GGA-PBEsol gives CsSiS3 [P-1] (+1.5% uniaxial strain along [100], other dimensions held) a lowest zone-center optical phonon frequency (negative if imaginary) of 49.78 cm^-1, a direction-averaged optical dielectric constant of 4.746 and a directionally averaged long-wavelength refractive index of 2.179.

r²SCAN gives Cs3PS3 [R3m] (-0.75% uniaxial strain along [1-100]) a lowest zone-center optical phonon frequency (negative if imaginary) of 41.18 cm^-1, a direction-averaged optical dielectric constant of 3.698 and a directionally averaged long-wavelength refractive index of 1.923.